Calculated properties

Formula & Symmetry & Case & Functional & Remark & Result & experiment \\
\hline
cubic LAO & Pm-3m, no. 221 & -2.25% biaxial strain in the (001) plane, other dimensions held & GW (G0W0@PBE) & - & calculated band gap 4.48 eV & unstrained LaAlO3 (perovskite): band gap 5.6 eV (d-state bandgap) \\
monoclinic zirconium dioxide & P2$_1$/c, no. 14 & +0.75% biaxial strain in the (001) plane & AM05 & doubtful & mean electron effective mass 1.61 electron masses & - \\
MgZn3O4 & Pc & - & PBE & - & volume 12.3 Å³ per atom & - \\
InSc$_2$YP$_4$ & I4/mmm, no. 139 & - & PET-MAD-S 1.6 (machine-learned potential) & - & bulk modulus 91 GPa & - \\
HfZr2TiO8 & Amm2 & at 16 GPa & PBE & - & calculated smallest direct gap 2.893 eV & - \\
TaScGe$_4$ & F222, no. 22 & -0.8% uniaxial strain along [100] & vdW-DF-cx & - & density of states within about 0.2 eV of the Fermi level 0.349 states/eV per atom & - \\
TaHfSi & Amm2, no. 38 & -3% uniaxial strain along [010] & PBE & - & density of states within about 0.2 eV of the Fermi level 0.693 states/eV per atom; energy relative to the unstrained cell 5.473 meV/atom; uniaxial stress, positive in tension -3.350 GPa & - \\
Sn$_3$N$_4$ (tin(IV) nitride) & P31c, no. 159 & - & PBEsol & doubtful & hole mass (harmonic mean over directions) 1.469 m_e & - \\
NiW & P4/mmm, no. 123 & -1.2% biaxial strain in the (001) plane & PBEsol & doubtful: the average over energy may be far from the value at the Fermi level itself, and can even change the other way & density of states within about 0.2 eV of the Fermi level 0.970 states/eV per atom & - \\
beta-tellurium trioxide & - & -4.5% biaxial strain in the (0001) plane & PBEsol & - & lowest optical phonon at the zone centre (negative if imaginary) 189.2 cm⁻¹ & - \\
PtTe$_2$ (platinum ditelluride) & - & two-dimensional structure, +4% biaxial strain in its plane & optB88-vdW & - & lowest optical phonon at the zone centre (negative if imaginary) 116.4 cm⁻¹ & - \\
Ga$_2$PAs & Pm, no. 6 & +2.4% biaxial strain in the (010) plane & SevenNet-l3i5 (machine-learned potential) & - & energy relative to the unstrained cell 10.20 meV/atom; mean in-plane stress, positive in tension 3.028 GPa & - \\
CoTiLa$_2$S$_6$ & Fm-3m, no. 225 & - & HSE06 & - & calculated band gap 0.00 eV & - \\
SnGeSeTe & P4mm, no. 99 & +3% uniaxial strain along [100], other dimensions held & SevenNet-l3i5 (machine-learned potential) & - & energy relative to the unstrained cell 2.255 meV/atom; uniaxial stress, positive in tension 0.771 GPa & - \\
tetragonal BTO & P4mm, no. 99 & +1.6% biaxial strain in the (110) plane & LDA & - & energy relative to the unstrained cell 6.065 meV/atom; mean in-plane stress, positive in tension 4.746 GPa & - \\
In$_6$AsSb$_5$ & P3m1, no. 156 & - & SevenNet-0 (machine-learned potential) & without LO-TO splitting & highest zone-center phonon frequency 182 cm⁻¹ & - \\